First-principles data

a-InGaZnO4 obtained at a quenching rate of 3 K ps⁻¹, O atom (bonded to 1 In, 1 Ga and 1 Zn; 2.87 Å from the defect) at an O vacancy (charge +2; the missing O was bonded to 1 In, 1 Ga and 2 Zn; nearest metals Zn at 2.1 Å, Zn at 2.3 Å, In at 2.5 Å, Zn at 3.0 Å and Ga at 3.1 Å) by LAK on r2SCAN geometries (remark: such values missed their lab check; a learned potential made the glass; includes a lasting rearrangement of the glass) → quadrupole coupling C_Q of ¹⁷O 4.47 MHz